crystal  symmetry  functional  result  experimental value
NiAs-type BaO  P63/mmc  GW (G₀W₀@PBEsol)  calculated smallest direct gap 3.761 eV; median energy of the optical transitions 9.050 eV  BaO (NaCl type, Fm-3m): smallest direct gap 3.98 eV (single crystal, 2 K, direct gap at X point)
ZrGeO₄  I4₁/amd  PBEsol+U  hole mass (harmonic mean over directions) 2.196 m_e  -